{"compound": "tungsten vanadium oxide WVO4", "space_group": "No. 109", "method": "HSE06 hybrid DFT", "formation energy [eV/atom]": -2.17}
{"compound": "Ba6NiCu intermetallic", "space_group": "No. 163", "method": "BLYP", "remark": "doubtful: it includes the strain energy of another functional's geometry", "formation energy [eV/atom]": -0.01}